| Formula | Space group | Theory | Remark | Formation energy per atom [eV/atom] | measured |
|---|---|---|---|---|---|
| Co2Pt5IrSi8 | Cm | r²SCAN | doubtful: it includes the strain energy of another functional's geometry | -0.66 | - |
| Sr2TiSnO6 | Fm-3m | SevenNet-l3i5 (machine-learned potential) | - | -2.67 | - |
| ordered Ge0.125Si0.875C | Pm | r²SCAN | - | -0.27 | - |
| ZrSiC2 | P3m1 | r²SCAN | doubtful: it includes the strain energy of another functional's geometry | -0.19 | - |
| MgZnAsF | P-6m2 | GGA-PBE | - | -1.25 | - |
| CaPbTi2O6 | P4/mmm | GGA-PBE | - | -2.70 | - |
| β-GaSe | P63/mmc | PET-MAD-S 1.6 (machine-learned potential) | doubtful: it includes the strain energy of another functional's geometry | -0.69 | GaSe (phase not stated): formation enthalpy -146.4 kJ/mol (298 K) |
| Ba2SrTi3O9 | P3m1 | WC | doubtful: it includes the strain energy of another functional's geometry | -3.38 | - |